First-principles data

At the rev-vdW-DF2//r2SCAN+rVV10 level, the reaction GeH4(g) → GeH3* + H* (dissociative adsorption) at the two atoms of one dimer (bare Si and bare Si) on otherwise Br-terminated Si(001)-(2×1) (cell cross-section 2.36 nm² parallel to the surface) (remark: not checked against measurements) shows an E_ads before reaction (negative = bound) of -0.57 eV and a reaction energy with the separated reactants as the zero of energy, to the product of -2.24 eV. At the rev-vdW-DF2//r2SCAN+rVV10 level, the reaction O-H* + SiH(NMe2)3 → O-Si(NMe2)3* + H2 (first ligand exchange) on amorphous SiO₂ with 4.1 × 10¹⁴ OH groups/cm² (calculated in a cell of 1.45 square nanometers) (remark: not checked against measurements; one patch of a glass that a learned potential made) shows an adsorption energy E_ads of the reactant (negative = exothermic) of -1.26 eV, an energy of the separated products relative to the separated reactants of -1.73 eV, an E(separated products) − E(separated reactants) at the best site found of -2.04 eV and a relative energy of the adsorbed product state before desorption (separated reactants = 0) of -1.56 eV.